We ran HISS on an As vacancy complexed with 2 F near the Al₂O₃/Ga-terminated GaAs(001) heterointerface (1.7 Å below interface 1 on the GaAs side, top Al₂O₃/cation-terminated GaAs(001) interface) (remark: one site in one model; the defect moves or rebonds away from this site; not checked against measurements) and found that its binding energy relative to 2 free F atoms (positive if bound), Fermi level at the CBM of GaAs is 9.20 eV.

We ran HISS on Al on Si's site next to interstitial H in beta-Si3N4 (P63/m) (net spin 0 μB at charge 0 and 1 μB at charge -1, in a metastable form at charge -1) (remark: one charge is never the lowest (negative U)) and found that its offset ΔQ of the potential energy curve minima for charge states 0 and -1 is 2.03 amu^½ Å and its max. atomic displacement, 0/-1 is 0.19 Å.

We ran HISS on a Si vacancy near the interface of nitrided SiO2 on Si(110) (2.7 Å into the Si from interface 1, at a site bonded to 4 Si, Fermi level at the VBM of Si, against Si) (remark: one site in one model; a nearby site is lower; a lower state of another sort isn't counted; includes a wider rearrangement of the stack; its rebonding leaves an atom further out short of a bond; not converged with the cell's size; not checked against measurements) and found that its formation energy, charge state +2 is 2.70 eV and its formation energy, charge state +1 is 2.70 eV.

When CdTe (F-43m) (in tension along [210], other stresses relaxed) is calculated with DFT-r2SCAN (remark: on a k-mesh that may miss the band edges), the calculated energy gap Eg at tensile strain ε = 12.5% is 0.84 eV, the calculated energy gap Eg at tensile strain ε = 15% is 0.82 eV, the calculated energy gap Eg at tensile strain ε = 17.5% is 0.80 eV, the calculated energy gap Eg at tensile strain ε = 20% is 0.79 eV, the calculated energy gap Eg at tensile strain ε = 22.5% is 0.78 eV and the calculated energy gap Eg at tensile strain ε = 25% is 0.68 eV.